{"compound": "CaCuSeF", "space_group": "P4/nmm", "method": "DFT-r2SCAN", "square root of the c-axis mean-square displacement (MSD) of F at 298 K [Å]": 0.102, "rms displacement of F perpendicular to c at 298 K [Å]": 0.093}
{"compound": "CoFeO(PO₄)", "space_group": "Pnma", "method": "r2SCAN+U", "r.m.s. amplitude of vibration of phosphorus parallel to the a axis at 298 K [Å]": 0.068, "rms displacement u_rms of P along [010] at T = 298 K [Å]": 0.060, "square root of the c-axis mean-square displacement (MSD) of P at 298 K [Å]": 0.067, "r.m.s. amplitude of vibration of oxygen parallel to the a axis at 298 K [Å]": 0.090, "rms displacement u_rms of O along [010] at T = 298 K [Å]": 0.087, "square root of the c-axis mean-square displacement (MSD) of O at 298 K [Å]": 0.086}
{"compound": "L10 PdZn", "space_group": "P4/mmm", "method": "DFT-r2SCAN", "square root of the c-axis mean-square displacement (MSD) of Pd at 298 K [Å]": 0.094, "rms displacement of Pd perpendicular to c at 298 K [Å]": 0.076, "square root of the c-axis mean-square displacement (MSD) of Zn at 298 K [Å]": 0.086, "rms displacement of Zn perpendicular to c at 298 K [Å]": 0.086}
{"compound": "CuMgRhF₆", "space_group": "P4₂nm", "method": "DFT-r2SCAN", "square root of the c-axis mean-square displacement (MSD) of F at 298 K [Å]": 0.102, "rms displacement of F perpendicular to c at 298 K [Å]": 0.118}
{"compound": "V3AlC2", "space_group": "P63/mmc", "method": "DFT-r2SCAN", "square root of the c-axis mean-square displacement (MSD) of V at 298 K [Å]": 0.051, "rms displacement of V perpendicular to c at 298 K [Å]": 0.050, "square root of the c-axis mean-square displacement (MSD) of Al at 298 K [Å]": 0.061, "rms displacement of Al perpendicular to c at 298 K [Å]": 0.077, "square root of the c-axis mean-square displacement (MSD) of C at 298 K [Å]": 0.060, "rms displacement of C perpendicular to c at 298 K [Å]": 0.055}
{"compound": "CaAsP₂", "space_group": "P1̄", "method": "DFT-r2SCAN", "r.m.s. amplitude of vibration of phosphorus parallel to the a axis at 298 K [Å]": 0.088, "rms displacement u_rms of P along [010] at T = 298 K [Å]": 0.094, "square root of the c-axis mean-square displacement (MSD) of P at 298 K [Å]": 0.102}
{"compound": "Ag₂ZnF₈", "space_group": "P2₁/c", "method": "DFT-r2SCAN", "r.m.s. amplitude of vibration of fluorine parallel to the a axis at 298 K [Å]": 0.135, "rms displacement u_rms of F along [010] at T = 298 K [Å]": 0.155, "square root of the c-axis mean-square displacement (MSD) of F at 298 K [Å]": 0.131}
{"compound": "UVSe3", "space_group": "Pnma", "method": "DFT-r2SCAN", "r.m.s. amplitude of vibration of uranium parallel to the a axis at 298 K [Å]": 0.074, "rms displacement u_rms of U along [010] at T = 298 K [Å]": 0.109, "square root of the c-axis mean-square displacement (MSD) of U at 298 K [Å]": 0.097, "r.m.s. amplitude of vibration of vanadium parallel to the a axis at 298 K [Å]": 0.088, "rms displacement u_rms of V along [010] at T = 298 K [Å]": 0.087, "square root of the c-axis mean-square displacement (MSD) of V at 298 K [Å]": 0.092}
{"compound": "MgSnTeO₆", "space_group": "P3̄1c", "method": "DFT-r2SCAN", "square root of the c-axis mean-square displacement (MSD) of Mg at 298 K [Å]": 0.082, "rms displacement of Mg perpendicular to c at 298 K [Å]": 0.083, "square root of the c-axis mean-square displacement (MSD) of Sn at 298 K [Å]": 0.080, "rms displacement of Sn perpendicular to c at 298 K [Å]": 0.056, "square root of the c-axis mean-square displacement (MSD) of Te at 298 K [Å]": 0.063, "rms displacement of Te perpendicular to c at 298 K [Å]": 0.053}
{"compound": "1T-GeI₂", "method": "r2SCAN+rVV10", "square root of the c-axis mean-square displacement (MSD) of Ge at 298 K [Å]": 0.180, "rms displacement of Ge perpendicular to c at 298 K [Å]": 0.153, "square root of the c-axis mean-square displacement (MSD) of I at 298 K [Å]": 0.142, "rms displacement of I perpendicular to c at 298 K [Å]": 0.139}
{"compound": "KMn(CO₃)F", "space_group": "P6̄c2", "method": "r2SCAN+U", "square root of the c-axis mean-square displacement (MSD) of K at 298 K [Å]": 0.112, "rms displacement of K perpendicular to c at 298 K [Å]": 0.141, "square root of the c-axis mean-square displacement (MSD) of Mn at 298 K [Å]": 0.091, "rms displacement of Mn perpendicular to c at 298 K [Å]": 0.117, "square root of the c-axis mean-square displacement (MSD) of C at 298 K [Å]": 0.111, "rms displacement of C perpendicular to c at 298 K [Å]": 0.095}
{"compound": "BaAlGe", "space_group": "P6̄m2", "method": "DFT-r2SCAN", "square root of the c-axis mean-square displacement (MSD) of Ba at 298 K [Å]": 0.103, "rms displacement of Ba perpendicular to c at 298 K [Å]": 0.101, "square root of the c-axis mean-square displacement (MSD) of Al at 298 K [Å]": 0.265, "rms displacement of Al perpendicular to c at 298 K [Å]": 0.087, "square root of the c-axis mean-square displacement (MSD) of Ge at 298 K [Å]": 0.172, "rms displacement of Ge perpendicular to c at 298 K [Å]": 0.084}